Calculated properties

crystal, space group, case, theory, remark, result
r-BN, -, +2% uniaxial strain along [11-20], rev-vdW-DF2, -, E(ε) − E(0) 8.849 meV/atom; σ_uniaxial (tensile > 0) 16.08 GPa
Pb3SnO6, "R-3, rhombohedral", -1% uniaxial strain along [11-20], DFT (PBEsol), -, E(ε) − E(0) 0.583 meV/atom; σ_uniaxial (tensile > 0) -1.278 GPa
Al5AsSb4, "R3m, rhombohedral", +3% uniaxial strain along [1-100], DFT (PBEsol), -, E(ε) − E(0) 6.202 meV/atom; σ_uniaxial (tensile > 0) 2.389 GPa
Cd3ZnS3Te, "P3m1, trigonal", +3% biaxial strain in the (0001) plane, DFT-LDA, -, E(ε) − E(0) 12.53 meV/atom; mean biaxial stress (tension positive) 2.581 GPa
CuBC4N4, "P-43m, cubic", -2.4% biaxial strain in the (001) plane, r2SCAN meta-GGA, -, E(ε) − E(0) 1.361 meV/atom; mean biaxial stress (tension positive) -0.570 GPa
LiF, -, "+1.6% biaxial strain in the (110) plane, other dimensions held", DFT (PBEsol), -, E(ε) − E(0) 1.382 meV/atom; mean biaxial stress (tension positive) 2.779 GPa
Ga4AlP3As2, "R3m, rhombohedral", -3% biaxial strain in the (10-10) plane, r2SCAN meta-GGA, -, E(ε) − E(0) 22.12 meV/atom; mean biaxial stress (tension positive) -5.740 GPa
Sn2AsS, "R-3m, rhombohedral", "-3.6% uniaxial strain along [11-20], other dimensions held", HISS, doubtful, E(ε) − E(0) 9.030 meV/atom
MgMoN2, "P6_3/mmc, hexagonal", "+2.4% biaxial strain in the (11-20) plane, other dimensions held", SCAN, -, E(ε) − E(0) 21.26 meV/atom; mean biaxial stress (tension positive) 14.11 GPa
PtO2, "P6_3mc, hexagonal", "+2% biaxial strain in the (0001) plane, other dimensions held", DFT-LDA, -, E(ε) − E(0) 14.21 meV/atom; mean biaxial stress (tension positive) 9.883 GPa
chalcopyrite ZnSnN2, I-42d, "+1% biaxial strain in the (001) plane, other dimensions held", r2SCAN meta-GGA, -, E(ε) − E(0) 2.637 meV/atom; mean biaxial stress (tension positive) 3.068 GPa
SnGe3S4, "Pm, monoclinic", +1.2% biaxial strain in the (001) plane, r2SCAN+rVV10, -, E(ε) − E(0) 1.801 meV/atom; mean biaxial stress (tension positive) 1.073 GPa